## fivefold site of GaF₃(01-12), reaction Ga* + 3 F* + 2 SiH4(g) → Ga vacancy + GaH2F(g) + 2 SiH3F(g) at a top Ga atom (originally bonded to 5 F), simulation cell with a 2.01 nm² cross-section parallel to the surface
rev-vdW-DF2//r2SCAN+rVV10 results
remark: r2SCAN+rVV10 missed its lab check on which materials etch
overall reaction energy per atom removed: 2.48 eV

## bulk CrF3 (R-3c), etch reaction CrF3(s) + 2 Hacac(g) → CrF(acac)2(g) + 2 HF(g)
RPBE//r2SCAN+rVV10 results
remark: only r2SCAN+rVV10 has a lab check's verdict
overall reaction energy per atom removed: 0.89 eV

## HfF₄(-111) surface, reaction Hf* + 4 F* + 2 Hacac(g) → Hf vacancy + HfF2(acac)2(g) + 2 HF(g) at a top Hf atom (originally bonded to 6 F), simulation cell with a 1.78 nm² cross-section parallel to the surface
HSE06-D3(BJ)//r2SCAN+rVV10 results
remark: r2SCAN+rVV10 missed its lab check on which materials etch
overall reaction energy per atom removed: 2.24 eV

## (110)-oriented α-PdCl₂, reaction Pd* + 2 Cl* + NMe3(g) → Pd vacancy + PdCl2(NMe3)(g) at a top Pd atom (originally bonded to 4 Cl), simulation cell with a 1.55 nm² cross-section parallel to the surface
r2SCAN+rVV10 results
remark: not checked against measurements
overall reaction energy per atom removed: 3.38 eV

## α-AlF3(01-12) at its sixfold site, reaction Al* + 3 F* + 2 HCl(g) → Al vacancy + AlFCl2(g) + 2 HF(g) at a top Al atom (originally bonded to 6 F), 1.92 nm² cell
ωB97M-V//r2SCAN+rVV10 results
remark: r2SCAN+rVV10 missed its lab check on which materials etch
overall reaction energy per atom removed: 5.95 eV

## BaF₂(s) (Fm-3m), etch reaction BaF2(s) + 2 HNMe2(g) → Ba(NMe2)2(g) + 2 HF(g)
ωB97M-V//r2SCAN+rVV10 results
remark: only r2SCAN+rVV10 has a lab check's verdict
overall reaction energy per atom removed: 7.62 eV

## fluorinated (-111)-oriented slab of monoclinic HfO₂ with 18.3 × 10¹⁴ fluorine atoms per cm², reaction Hf* + 4 F* + PEt3(g) → Hf vacancy + HfF4(PEt3)(g) at a top Hf atom (originally bonded to 6 F; already out on the surface, 6.3 Å from its lattice site), with surface reconstruction, 1.31 nm² surface cell
rev-vdW-DF2//r2SCAN+rVV10 results
remark: not checked against measurements; the surface has many rebuilt forms, and lower ones may exist; the surface is metastable, as it has a lower form
overall reaction energy per atom removed: 1.11 eV

## SnF4(001), reaction Sn* + 4 F* + 3 CF3COOH(g) → Sn vacancy + SnF(CF3COO)3(g) + 3 HF(g) at a top Sn atom (originally bonded to 6 F), 1.65 nm² cell
r2SCAN+rVV10 results
remark: this method missed its lab check on which materials etch
overall reaction energy per atom removed: 4.18 eV

## β-ZrF₄(100) plus one ZrF₄ formula unit, reaction Zr* + 4 F* + PEt3(g) → ZrF4(PEt3)(g) at the added Zr atom (originally bonded to 6 F), simulation cell with a 1.54 nm² cross-section parallel to the surface
rev-vdW-DF2//r2SCAN+rVV10 results
remark: not checked against measurements
overall reaction energy per atom removed: 0.49 eV

## NiF₂(s) (P42/mnm), etch reaction NiF2(s) + 2 H2(g) → NiH2(g) + 2 HF(g)
rev-vdW-DF2//r2SCAN+rVV10 results
remark: only r2SCAN+rVV10 has a lab check's verdict; another spin state is close in energy
overall reaction energy per atom removed: 4.36 eV

## fluorinated α-Al2O3(0001), with 10.2 F per nm², reaction Al* + 3 F* + 2 NH3(g) → Al vacancy + AlF(NH2)2(g) + 2 HF(g) at a top Al atom (originally bonded to 3 F and 3 O), in a rebuilt form of the surface, 1.37 nm² cell
RPBE//r2SCAN+rVV10 results
remark: r2SCAN+rVV10 missed its lab check on which materials etch; the surface has many rebuilt forms, and lower ones may exist
overall reaction energy per atom removed: 4.64 eV

## chlorinated monoclinic HfO2(-111), with 9.2 Cl per nm², reaction Hf* + 4 Cl* + CH3COOH(g) → Hf vacancy + HfCl3(CH3COO)(g) + HCl(g) at a top Hf atom (originally bonded to 4 O and 3 Cl), 1.31 nm² cell
r2SCAN+rVV10 results
remark: this method missed its lab check on which materials etch; includes the strain of a crowded layer; may include a rearrangement of the surface
overall reaction energy per atom removed: 1.46 eV

## CuCl(110) surface, reaction Cu* + Cl* + Hacac(g) → Cu vacancy + Cu(acac)(g) + HCl(g) at a top Cu atom (originally bonded to 3 Cl), simulation cell with a 1.60 nm² cross-section parallel to the surface
rev-vdW-DF2//r2SCAN+rVV10 results
remark: r2SCAN+rVV10 missed its lab check on which materials etch; the whole slab distorted, so it may not be the real surface
overall reaction energy per atom removed: 2.72 eV

## W(110) (one adatom), reaction W* + 2 CO(g) → W(CO)2(g) at the added W atom (originally bonded to 4 W), simulation cell with a 1.77 nm² cross-section parallel to the surface
rev-vdW-DF2//r2SCAN+rVV10 results
remark: not checked against measurements
overall reaction energy per atom removed: 3.39 eV

## bulk MnCl2 (R-3m), etch reaction MnCl2(s) + CH3SH(g) → MnCl(SCH3)(g) + HCl(g)
HSE06-D3(BJ)//r2SCAN+rVV10 results
remark: only r2SCAN+rVV10 has a lab check's verdict
overall reaction energy per atom removed: 3.13 eV

## FeF3(01-12) at its fivefold site, reaction Fe* + 3 F* + Sn(acac)2(g) → Fe vacancy + FeF2(acac)(g) + SnF(acac)(g) at a top Fe atom (originally bonded to 5 F), 1.33 nm² cell
r2SCAN+rVV10 results
remark: this method missed its lab check on which materials etch
overall reaction energy per atom removed: 3.64 eV

## bulk ScF3 (Pm-3m), etch reaction ScF3(s) + 2 CF3COOH(g) → ScF(CF3COO)2(g) + 2 HF(g)
r2SCAN+rVV10 results
overall reaction energy per atom removed: 3.29 eV

## bare beta-Ga₂O₃(010), reaction Ga* + 3 HCl(g) + DME(g) → Ga vacancy holding 3 H + GaCl3(DME)(g) (DME = 1,2-dimethoxyethane) at a top Ga atom (originally bonded to 3 O), simulation cell with a 1.37 nm² cross-section parallel to the surface
HSE06-D3(BJ)//r2SCAN+rVV10 results
remark: not checked against measurements; the surface is metastable, as it has a lower form
overall reaction energy per atom removed: -5.00 eV

## LaCl₃(s) (P63/m), etch reaction LaCl3(s) + 2 HBr(g) → LaClBr2(g) + 2 HCl(g)
rev-vdW-DF2//r2SCAN+rVV10 results
remark: only r2SCAN+rVV10 has a lab check's verdict
overall reaction energy per atom removed: 3.11 eV

## fluorinated (110) surface of rutile SnO₂ bearing 9.3 F atoms per nm², reaction Sn* + 4 F* + 4 Zn(C2H5)2(g) → Sn vacancy + Sn(C2H5)4(g) + 4 ZnF(C2H5)(g) at a top Sn atom (originally bonded to 5 O and 1 F), simulation cell with a 1.29 nm² cross-section parallel to the surface
RPBE//r2SCAN+rVV10 results
remark: r2SCAN+rVV10 missed its lab check on which materials etch; sensitive to the slab's thickness
overall reaction energy per atom removed: 1.10 eV

## HfF₄(s) (C2/c), etch reaction HfF4(s) + Hdmae(g) → HfF3(dmae)(g) + HF(g) (dmae = 2-dimethylaminoethoxide)
r2SCAN+rVV10 results
overall reaction energy per atom removed: 2.37 eV

## MgF2(110), reaction Mg* + 2 F* + 2 Hacnac(g) → Mg vacancy + Mg(acnac)2(g) + 2 HF(g) (acnac = 4-iminopent-2-en-2-olate) at a top Mg atom (originally bonded to 5 F), 1.58 nm² cell
rev-vdW-DF2//r2SCAN+rVV10 results
remark: r2SCAN+rVV10 missed its lab check on which materials etch
overall reaction energy per atom removed: 4.68 eV

## MgCl2(10-14), reaction Mg* + 2 Cl* + Htfac(g) → Mg vacancy + MgCl(tfac)(g) + HCl(g) (tfac = trifluoroacetylacetonate) at a top Mg atom (originally bonded to 5 Cl), 1.56 nm² cell
r2SCAN+rVV10 results
remark: this method missed its lab check on which materials etch
overall reaction energy per atom removed: 2.72 eV

## CoCl₂(s) (R-3m), etch reaction CoCl2(s) + 2 Hdmae(g) → Co(dmae)2(g) + 2 HCl(g) (dmae = 2-dimethylaminoethoxide)
HSE06-D3(BJ)//r2SCAN+rVV10 results
remark: only r2SCAN+rVV10 has a lab check's verdict
overall reaction energy per atom removed: 2.65 eV

## NiO(s) (Fm-3m), etch reaction NiO(s) + 2 HCl(g) + 2 PMe3(g) → NiCl2(PMe3)2(g) + H2O(g)
ωB97M-V//r2SCAN+rVV10 results
remark: only r2SCAN+rVV10 has a lab check's verdict; another spin state is close in energy
overall reaction energy per atom removed: -1.82 eV

## fluorinated Y₂O₃(111) surface of the bixbyite phase at a F coverage of 3.1 nm⁻², reaction Y* + 3 F* + 2 Si(CH3)3(OCH3)(g) → Y vacancy + YF(OCH3)2(g) + 2 SiF(CH3)3(g) at a top Y atom (originally bonded to 3 O and 3 F), simulation cell with a 1.94 nm² cross-section parallel to the surface
rev-vdW-DF2//r2SCAN+rVV10 results
remark: r2SCAN+rVV10 missed its lab check on which materials etch
overall reaction energy per atom removed: 7.96 eV

## bulk nickel (Fm-3m), etch reaction Ni(s) + Hhfac(g) → Ni(hfac)(g) + 0.5 H2(g)
RPBE//r2SCAN+rVV10 results
remark: only r2SCAN+rVV10 has a lab check's verdict
overall reaction energy per atom removed: 1.93 eV

## CdF2(111), reaction Cd* + 2 F* + Hacac(g) → Cd vacancy + CdF(acac)(g) + HF(g) at a top Cd atom (originally bonded to 7 F), 1.50 nm² cell
HSE06-D3(BJ)//r2SCAN+rVV10 results
remark: r2SCAN+rVV10 missed its lab check on which materials etch
overall reaction energy per atom removed: 3.83 eV

## ZnCl₂(s) (Pna21), etch reaction ZnCl2(s) + 2 HI(g) → ZnI2(g) + 2 HCl(g)
RPBE//r2SCAN+rVV10 results
remark: only r2SCAN+rVV10 has a lab check's verdict
overall reaction energy per atom removed: -0.08 eV

## pristine α-Fe₂O₃(01-12), reaction Fe* + 3 HCOOH(g) → Fe vacancy holding 3 H + Fe(HCOO)3(g) at a top Fe atom (originally bonded to 5 O), simulation cell with a 1.35 nm² cross-section parallel to the surface
r2SCAN+rVV10 results
remark: this method missed its lab check on which materials etch; the last uptake includes an O atom's return to its site
overall reaction energy per atom removed: -0.77 eV

## PbF₂(s) (Fm-3m), etch reaction PbF2(s) + 2 pyridine(g) → PbF2(py)2(g) (py = pyridine)
rev-vdW-DF2//r2SCAN+rVV10 results
remark: only r2SCAN+rVV10 has a lab check's verdict
overall reaction energy per atom removed: 0.86 eV

## HfOF₂ in the amorphous phase, reaction Hf* + 4 F* + 4 H2(g) → Hf vacancy + HfH4(g) + 4 HF(g) at a top Hf atom (originally bonded to 6 F), simulation cell with a 1.39 nm² cross-section parallel to the surface
RPBE//r2SCAN+rVV10 results
remark: r2SCAN+rVV10 missed its lab check on which materials etch; one site of one small amorphous model
overall reaction energy per atom removed: 9.70 eV